Relaxed structures from a DFT study of Ga on Al's site near the interface of amorphous Al2O3 on amorphous InGa3Zn2O8

They can include metastable forms and reference structures, such as a clean host or a free molecule. Learned potentials proposed many of the starting structures, and made any amorphous part.

A periodic cell (Al103Ga61In20O316Zn40), relaxed in HSE06:
540
Lattice="11 11 0 -11 11 0 0 0 25.3497" pbc="T T T"
Ga -2.631 3.934 0.214
O -3.141 9.358 0.223
O 7.862 9.384 0.239
Ga -2.627 14.948 0.225
O 0.271 9.899 0.281
O 0.277 20.903 0.272
In 2.533 3.893 0.385
In 2.526 14.903 0.405
O -5.391 7.193 0.704
O 5.598 7.19 0.695
Zn -3.487 11.296 0.697
Zn 7.55 11.329 0.711
Zn -7.412 11.689 0.669
Zn 3.576 11.688 0.669
Ga -1.425 9.082 0.926
Ga -5.469 16.234 0.948
Ga 5.539 16.243 0.947
Ga -1.418 20.09 0.926
Ga 3.434 7.331 0.973
Ga 3.442 18.338 0.981
O -2.062 5.489 1.141
O 3.676 5.463 1.116
O -2.053 16.5 1.149
O 3.682 16.47 1.121
In -0.031 6.188 1.231
O 1.505 7.711 1.174
O -5.242 14.167 1.205
O 5.783 14.193 1.198
In -0.024 17.195 1.234
O 1.513 18.719 1.175
O -2.017 2.855 1.591
Zn -0.065 2.885 1.646
O -2.026 13.868 1.602
O 0.34 0.997 1.728
O -7.721 10.13 1.746
O 3.271 10.134 1.749
O 0.331 11.996 1.734
O -8.046 13.309 1.671
O 2.96 13.31 1.673
Zn -0.077 13.883 1.659
Zn -9.563 9.699 1.884
Zn 1.433 9.681 1.888
O -2.03 10.536 2.146
O 8.981 10.549 2.148
O -4.73 11.344 2.2
O 6.282 11.363 2.194
O -1.131 7.796 2.325
O 0.737 15.488 2.339
O -1.127 18.807 2.328
O 0.717 4.49 2.351
Ga -4.964 13.089 2.62
Ga 6.04 13.106 2.615
O 3.923 7.82 2.743
O -5.019 5.521 2.784
Zn -2.705 6.412 2.764
O -7.072 7.824 2.751
O -5.022 16.517 2.78
Zn -2.697 17.422 2.772
O -3.757 8 3.111
O 7.236 8.007 3.085
Ga -0.719 11.385 3.13
Ga 10.291 11.395 3.13
Zn -2.31 3.671 3.271
Ga -5.394 7.295 3.326
Ga 5.603 7.294 3.312
Zn -2.334 14.679 3.28
Ga -7.154 9.889 3.457
Ga 3.842 9.892 3.457
In -3.718 10.006 3.478
In 7.283 10.012 3.469
Ga -8.182 13.027 3.455
Ga 2.818 13.027 3.456
O 0.367 9.841 3.59
O 0.373 20.849 3.59
O 0.942 6.739 3.901
O -3.726 13.442 3.941
O -6.355 13.544 3.862
O 7.278 13.454 3.938
O 4.647 13.551 3.856
Zn -6.233 15.579 3.903
Zn 4.766 15.587 3.905
O 0.941 17.74 3.891
Ga -0.301 8.085 3.962
Ga -0.293 19.094 3.962
Ga 1.251 4.829 4.08
O -8.137 11.367 4.14
O 2.862 11.369 4.146
Ga 1.253 15.83 4.075
O -1 1.837 4.286
O -2.311 5.238 4.3
Zn 2.798 7.143 4.285
O -1.002 12.828 4.288
O -2.322 16.244 4.309
Zn 2.797 18.144 4.291
O -5.589 9.753 4.394
O 5.413 9.758 4.383
O 1.754 2.964 4.577
O 1.752 13.965 4.574
O 3.096 5.217 4.663
O 3.093 16.218 4.662
O -8.053 8.924 5.014
O 2.951 8.924 5.009
O -2.393 10.671 4.963
O 8.608 10.675 4.957
O 5.13 7.22 5.139
Zn -9.406 10.347 5.12
Zn 1.589 10.341 5.114
O -5.877 7.217 5.151
Ga -2.702 12.516 5.215
Ga 8.297 12.52 5.208
O -0.98 8.027 5.636
Ga -5.532 13.458 5.567
Ga 5.47 13.462 5.561
O -5.103 15.262 5.62
O 5.896 15.267 5.62
O -0.974 19.032 5.636
O 0.517 4.702 5.825
O 0.513 15.705 5.817
Zn -0.304 2.912 5.87
Zn -0.307 13.913 5.864
Ga -6.403 8.848 5.968
Ga 4.605 8.849 5.957
O -4.369 12.161 6.12
O 6.633 12.166 6.116
In -3.199 4.978 6.198
In -3.202 15.977 6.215
Zn 4.798 5.865 6.409
Zn 4.795 16.864 6.425
O -2.255 2.858 6.496
In 2.432 3.868 6.519
O -2.253 13.853 6.503
In 2.429 14.871 6.514
Zn -0.261 6.342 6.588
Zn -0.26 17.344 6.588
In -1.894 9.575 6.714
In 9.11 9.58 6.708
O 0.579 10.299 6.704
O -6.962 13.447 6.744
O 4.038 13.452 6.736
O 0.582 21.304 6.708
O -6.473 10.438 6.992
O 4.533 10.438 6.979
O -3.914 9.178 7.244
O 7.091 9.181 7.234
Ga -4.704 10.819 7.378
Ga 6.299 10.821 7.374
O 0.954 2.48 7.455
O -1.825 5.723 7.464
O 1.316 7.068 7.487
O 0.952 13.483 7.452
O -1.819 16.725 7.471
O 1.311 18.074 7.491
O 3.621 5.093 7.732
O -4.7 6.007 7.664
O 3.606 16.094 7.736
O -4.698 17.017 7.65
O -6.788 8.044 7.781
O 4.219 8.046 7.769
Ga 0.851 8.76 7.79
Zn -9.505 11.609 7.784
Zn 1.491 11.61 7.769
Ga 0.852 19.766 7.797
O -2.137 11.261 8.101
O 8.863 11.267 8.089
Ga 4.435 12.925 8.444
O -0.892 8.848 8.477
Ga -6.562 12.924 8.453
In -2.959 13.215 8.494
In 8.037 13.217 8.479
O -0.893 19.867 8.488
Zn 2.874 6.707 8.694
Ga -7.142 9.78 8.668
Ga 3.86 9.781 8.653
O -4.881 12.164 8.702
O 6.118 12.169 8.696
Zn 2.858 17.698 8.71
In -4.833 7.824 8.783
In 6.176 7.827 8.774
O -8.962 9.526 8.928
O 2.041 9.518 8.918
O -7.853 11.739 8.896
O 3.147 11.733 8.874
Ga -5.556 15.837 8.94
O -3.88 14.993 9.049
Ga 5.447 15.833 8.956
O -3.881 3.987 9.08
Ga 0.368 2.748 9.228
Zn -2.225 5.129 9.234
Ga 0.369 13.746 9.223
Zn -2.22 16.13 9.241
O -1.357 3.216 9.527
O -1.35 14.222 9.544
O -5.531 9.698 9.636
O 5.474 9.702 9.621
O 4.479 14.302 9.649
O 0.26 0.88 9.709
O 0.26 11.879 9.707
O -6.512 14.304 9.654
O 1.611 3.962 9.844
Ga 9.6 10.94 9.79
Ga -1.405 10.954 9.808
Ga -1.512 7.918 9.927
O 1.598 14.958 9.862
Ga -1.504 18.917 9.932
O -6.144 6.296 9.973
O 4.861 6.301 9.963
O -3.228 7.315 9.978
O -3.223 18.321 9.973
O -0.942 6.242 10.364
Zn 1.936 11.047 10.361
Zn -9.067 11.06 10.383
O -0.942 17.241 10.377
O 2.115 6.924 10.637
Zn -4.707 11.245 10.567
Zn 6.289 11.243 10.563
O -2.783 12.024 10.575
O 8.217 12.004 10.569
O 2.099 17.909 10.646
Ga 3.084 3.357 10.834
Ga 3.078 14.35 10.835
O -1.211 9.481 10.996
O -1.206 20.482 11
In 0.738 5.424 11.168
In 0.718 16.4 11.21
O 2.99 9.802 11.345
O -8.027 9.805 11.364
O 2.45 12.746 11.514
O -8.552 12.769 11.544
In -1.862 2.587 11.668
Zn -3.155 6.31 11.75
In -1.837 13.605 11.691
Zn -3.158 17.316 11.746
Ga 4.443 6.369 11.764
Ga 4.443 17.358 11.776
Ga 2.207 8.287 11.912
Ga 2.202 19.274 11.91
O -0.029 3.55 11.99
O 3.568 4.67 12.047
O -5.669 12.018 12.077
O 5.331 12.02 12.075
O -0.013 14.548 12.077
O -2.805 15.455 12.142
O 3.573 15.657 12.051
O -2.787 4.451 12.16
O -4.917 6.9 12.423
O 6.08 6.918 12.413
Zn 3.686 11.154 12.537
Zn -7.303 11.141 12.553
O -0.683 1.105 12.844
Ga 1.101 1.556 12.843
O -0.697 12.062 12.819
Ga 1.08 12.536 12.798
Ga -1.137 9.101 12.853
Ga -1.138 20.1 12.854
O 3.502 7.463 12.986
O -2.494 7.844 12.967
O 0.636 8.319 12.999
O 3.505 18.463 12.989
O -2.495 18.846 12.968
O 0.636 19.327 13.005
O 0.63 5.645 13.285
O 0.664 16.65 13.308
Ga -4.796 12.857 13.419
Ga 6.201 12.853 13.423
Ga 6.749 8.245 13.547
O -9.004 11.085 13.545
O 1.981 11.057 13.517
Ga -4.251 8.234 13.55
O -2.955 13.102 13.618
O 8.044 13.107 13.624
Al 0.068 4.055 13.706
O -4.991 14.664 13.69
O 6.006 14.661 13.694
Al -3.166 4.083 13.845
Zn 4.138 4.146 13.78
O -4.428 10.026 13.793
O 6.583 10.039 13.794
Al -3.16 15.09 13.833
Al 0.158 15.061 13.845
Zn 4.132 15.13 13.785
O 1.384 13.794 14.042
O 1.308 2.866 14.081
Al 0.718 7.052 14.281
Al 0.724 18.066 14.29
O -1.269 10.021 14.441
O 9.729 10.03 14.435
O -1.442 4.03 14.608
Ga -1.54 11.941 14.579
Ga 9.464 11.95 14.591
O -1.455 15.019 14.595
O -3.482 5.601 14.806
Al -7.236 7.501 14.833
Al 3.761 7.496 14.828
O -3.48 16.608 14.796
O 4.233 5.709 15.029
O 4.224 16.705 15.028
O -5.206 7.609 15.104
O 5.796 7.616 15.097
O -7.593 9.305 15.1
O 3.4 9.298 15.092
O -5.464 12.356 15.123
O 5.542 12.36 15.133
Al -8.951 10.482 15.174
Al 2.041 10.474 15.151
O 2.113 6.784 15.266
O -0.647 7.281 15.334
Al -4.504 10.837 15.325
Al 6.507 10.844 15.329
O 2.116 17.812 15.281
O -0.648 18.291 15.337
O 3.328 3.436 15.509
O 3.331 14.432 15.522
Al -5.102 5.79 15.636
Al -5.095 16.794 15.629
Al -2.208 6.495 15.747
Al -2.208 17.501 15.739
Al 1.519 13.514 15.819
O -0.429 1.911 15.895
Al 1.485 2.525 15.855
Al 2.583 5.13 15.894
Al -1.01 8.995 15.944
O -2.911 11.375 15.908
O 8.099 11.377 15.918
O -0.422 12.907 15.874
O 0.857 15.295 15.877
Al 2.56 16.133 15.864
Al -1.017 20.005 15.94
O 0.718 9.654 16.041
O 2.339 11.955 16.05
O 0.709 20.666 16.044
O 0.89 4.288 16.117
O -2.693 8.221 16.099
O -8.67 11.976 16.053
O -2.698 19.226 16.092
Al -6.169 13.7 16.169
Al 4.835 13.701 16.181
Al -1.113 3.576 16.402
Al -1.128 14.567 16.376
O -5.222 9.797 16.527
O 5.78 9.806 16.523
O -5.131 15.127 16.481
O 5.866 15.129 16.494
Al -4.363 8.214 16.747
Al 6.631 8.218 16.739
Al -6.887 9.353 16.747
Al 4.114 9.361 16.73
O -1.944 5.185 16.939
O -1.942 16.184 16.928
O -2.83 2.877 16.956
O -6.897 7.641 17.014
O 4.115 7.652 17.011
O -2.825 13.871 16.955
O -4.243 6.376 17.178
O -4.242 17.378 17.171
Al -3.608 4.423 17.366
Al -3.607 15.419 17.35
Al -2.943 12.21 17.473
Al 8.064 12.219 17.482
O 2.717 5.32 17.632
O -8.051 10.205 17.629
O 2.965 10.199 17.643
O 2.655 16.302 17.608
O -6.595 12.945 17.663
O 4.4 12.947 17.673
O 1.637 2.541 17.812
Al 1.215 9.625 17.773
O 1.641 13.575 17.766
Al 1.2 20.631 17.777
Al -8.226 12.033 17.922
Al 2.776 12.028 17.916
O -0.713 9.123 18.106
Al 2.935 17.974 18.146
O -0.723 20.125 18.111
O -0.601 3.469 18.223
Al 1.264 4.355 18.241
Al 2.962 6.99 18.163
O 1.497 7.963 18.238
O -0.575 14.481 18.188
O 1.485 18.965 18.231
O -4.364 11.61 18.33
O 6.634 11.624 18.331
Al 1.277 15.341 18.338
O -4.069 8.532 18.474
O 6.932 8.539 18.464
O -1.534 11.824 18.471
O 9.459 11.824 18.493
Al 0.026 12.812 18.521
Al 0.024 1.814 18.561
O 0.21 5.746 18.576
O -10.017 11.208 18.602
O 0.997 11.223 18.573
O 0.216 16.743 18.584
Al -3.655 6.832 18.938
Al -1.44 16.072 18.94
Al -3.657 17.839 18.928
Al -0.159 18.447 18.948
Al -1.435 5.067 18.96
Al -0.153 7.443 18.955
O -3.398 4.788 19.087
O -1.912 6.873 19.088
O -3.397 15.784 19.068
O -1.912 17.871 19.072
Al -5.761 12.544 19.206
Al 5.231 12.554 19.219
Al -1.44 10.259 19.336
Al 9.555 10.257 19.349
Al -4.527 10.057 19.397
Al 6.477 10.072 19.38
O -6.193 9.359 19.635
O 4.83 9.362 19.658
O -7.495 11.931 19.663
O 3.497 11.929 19.672
O 3.566 6.821 19.792
O 3.547 17.798 19.771
O 1.959 4.269 20.039
O -4.952 6.441 20.089
O 6.059 6.44 20.088
O -4.931 13.9 20.114
O 6.051 13.919 20.133
O 1.969 15.252 20.068
O -2.932 10.086 20.215
O 8.057 10.07 20.224
O 0.571 12.908 20.236
O 0.566 1.896 20.272
Al -9.925 11.151 20.487
Al 1.082 11.163 20.466
Al -4.76 15.688 20.486
Al 6.233 15.704 20.524
Al -6.005 7.836 20.621
Al 5.006 7.837 20.642
O -8.806 9.745 20.594
O 2.185 9.747 20.577
O -5.18 11.461 20.623
O 5.826 11.471 20.625
O -1.124 4.71 20.683
O 0.28 7.501 20.674
Al -7.13 10.47 20.671
Al 3.863 10.457 20.681
O -1.116 15.71 20.661
O 0.276 18.509 20.668
Al 3.032 5.492 20.799
O -0.462 10.338 20.764
Al 3.027 16.498 20.817
O -0.471 21.33 20.78
Al 1.406 3.059 21.22
Al 1.385 14.042 21.243
O 4.462 4.587 21.362
O 4.452 15.604 21.39
Al 0.147 5.829 21.53
Al 1.819 8.155 21.524
Al -4.325 12.821 21.473
Al 6.663 12.829 21.48
Al 0.122 16.846 21.519
Al 1.815 19.154 21.529
O -4.658 8.608 21.573
O 6.349 8.568 21.627
O 1.906 6.264 21.914
O -7.32 8.198 21.874
O 3.682 8.255 21.877
Al -3.295 9.577 21.877
Al 7.697 9.573 21.892
O 1.879 17.25 21.918
O -3.729 4.885 22.03
O -2.643 13.331 21.975
O 8.336 13.354 21.976
O -3.7 15.835 21.965
Al -2.043 4.225 22.143
Al -2.013 15.197 22.134
O -8.226 13.448 22.234
O -9.901 11.39 22.283
O 1.1 11.412 22.261
O 2.761 13.464 22.257
O 0.526 4.003 22.388
O 0.468 14.973 22.391
O -6.996 10.936 22.474
O 4.005 10.951 22.479
Al -0.28 10.183 22.579
Al -6.774 14.38 22.64
Al -0.285 21.18 22.593
O -1.81 9.061 22.705
Al 4.216 14.391 22.657
O -1.811 20.07 22.718
O -1.117 6.041 22.768
O -3.8 11.093 22.845
O -5.283 13.448 22.835
O 5.705 13.454 22.843
O -1.138 17.052 22.754
O 7.196 11.103 22.851
O 0.902 8.835 23.031
Al -8.43 11.829 23.034
Al 2.565 11.833 23.037
O 0.9 19.822 23.034
Al -4.348 5.774 23.438
O -5.913 6.407 23.424
O 4.978 6.393 23.413
Ga -4.37 16.787 23.386
Al -1.667 7.481 23.537
Al -6.708 7.923 23.474
Al 4.278 7.959 23.479
Al -5.533 10.816 23.508
Al 5.465 10.832 23.519
Al -2.477 12.343 23.463
Al 8.524 12.363 23.459
Al -1.664 18.489 23.544
O -1.673 3.781 23.934
O -0.967 11.473 23.866
O 10.027 11.484 23.872
O -1.684 14.793 23.945
O -3.34 7.119 24.02
Al 0.092 3.98 24.055
O -5.534 9.152 24.124
O 5.459 9.17 24.146
Al 0.082 14.97 24.07
O -3.332 18.167 24.057
O -6.891 14.475 24.4
O 4.107 14.492 24.415
O -8.035 8.034 24.633
O 2.955 8.059 24.639
O -8.844 11.565 24.689
O 2.144 11.56 24.688
O -4.306 4.592 24.825
Al 1.121 8.402 24.776
Al -5.229 13.594 24.767
Al 5.762 13.602 24.767
Al 1.131 19.397 24.777
O -5.824 11.861 24.897
O 5.165 11.877 24.904
O -3.415 12.894 24.865
O 7.581 12.918 24.861
O -4.318 15.556 24.857
O 0.97 5.153 25.013
O -0.662 7.712 24.984
Al -4.35 8.194 25.044
O 0.968 16.153 25.008
O -0.655 18.712 24.989
O 0.564 2.602 25.057
Al 6.647 8.222 25.075
O 0.553 13.597 25.07
Al 0.443 0.76 25.211
Al 0.435 11.754 25.219
